[hybrid DFT (HSE06)] tetragonal HfVO4 [P-4m2]: calculated band gap = 1.26 eV
[DFT-LDA] orthorhombic PtAgCuAl [Pmmm], -1% strain applied along the [010] axis: calculated band gap = 0.00 eV